Calculated properties

CH6N6O5 (P-1) | r2SCAN+rVV10 shifted to the HSE06 gap | 589 nm refractive index along an indicatrix axis inclined at 40° to b 1.57 | refractive index at 6° from [001] at a wavelength of 589 nm 1.76 | refractive index at 589 nm for light polarized at 29° to a 1.93
C2 K1 O6 Tb1 (C2/c) | r2SCAN shifted to the HSE06 gap | refractive index at 25° from [001] at a wavelength of 589 nm 1.56 | refractive index at 589 nm for light polarized at 46° to a 1.69 | refractive index at 589 nm for light polarized along b 1.69
Bi1 Cs1 Mg4 Sb2 (P4/mmm) | r2SCAN shifted to the HSE06 gap + spin-orbit coupling | refractive index perpendicular to the c axis at 589 nm 3.59 | index of refraction along c at a wavelength of 589 nm 3.54
Nd1 Rb1 Te4 (P4/nbm) | r2SCAN+rVV10 shifted to the HSE06 gap | refractive index perpendicular to the c axis at 589 nm 4.57 | index of refraction along c at a wavelength of 589 nm 2.69
Cd1 O6 Sb1 Ta1 (P-31c) | r2SCAN shifted to the HSE06 gap | refractive index perpendicular to the c axis at 589 nm 2.09 | index of refraction along c at a wavelength of 589 nm 1.95
ordered Cs0.5K0.5SbO2 (C2) | r2SCAN shifted to the HSE06 gap | refractive index at 589 nm for light polarized along b 1.83 | refractive index (589 nm, nearly ⊥ bc plane) 1.89 | refractive index at 5° from [001] at a wavelength of 589 nm 2.00
C2 N2 S2 Sn1 (P-1) | r2SCAN+rVV10 shifted to the HSE06 gap | refractive index at 589 nm for light polarized at 22° to a 2.01 | refractive index at 15° from [001] at a wavelength of 589 nm 2.36 | principal refractive index at 589 nm approximately along b* 2.70
ordered Ba1.5Sr0.5BeO3 (P-3m1) | r2SCAN shifted to the HSE06 gap | refractive index perpendicular to the c axis at 589 nm 1.84 | index of refraction along c at a wavelength of 589 nm 1.90